Q: What does DFT-r2SCAN give for Sc4Mg5Zr in P4/mmm?
A: The scandium 3d density of states at the Fermi energy per eV per scandium atom is 1.46 and the zirconium 4d density of states at the Fermi energy per eV per zirconium atom is 1.39.

Task: estimate the r2SCAN+U result for monoclinic MoNa2CsF6 in P2_1/c.
Answer: density of states effective mass for electrons 0.36 m_e, effective density of states in the conduction band at 300 K 5.5e+18 per cm³, energy offset of the next same-spin conduction band 1.05 eV, energy distance to the bottom of the conduction band of opposite spin 0.10 eV, hole mass 41 m_e and mdh* 15 m_e